Simulation summary

Calculations on AsIO5 (Cc) with DFT-r2SCAN yield an electron band mass of 0.76 mₑ.